diffusion of the pair of substitutional Si and a vacancy on Ni sites along the coincidence interface of NiAl(110) with Si-terminated 3C-SiC(111), 10:14 coincidence cell, rotation angle 10.9°, SiC strained by 1.4% and -0.6% by RPBE (remark: the same calculation in r2SCAN missed its lab check; an idealized interface; the defect's lowest form includes an antisite, and might come apart) → segregation energy relative to the same defect in bulk NiAl (negative = favourable) -1.12 eV
diffusion of the pair of substitutional Ru and a vacancy on Ni sites along the Σ3 (112)[1-10] symmetric tilt grain boundary in CsCl-type NiAl by RPBE (remark: not checked against measurements; may depend on the cell's width) → segregation energy relative to the same defect in bulk NiAl (negative = favourable) -0.02 eV
diffusion of the Al self-interstitial along the coincidence interface of NiAl(110) with O-terminated α-quartz SiO2(0001), 15:8 coincidence cell, rotation angle 30°, SiO$_2$ strained by 2.9% and 0.8% by r²SCAN (remark: this method missed its lab check; an idealized interface; the defect's lowest form includes an antisite, and might come apart) → segregation energy relative to the same defect in bulk NiAl (negative = favourable) -6.37 eV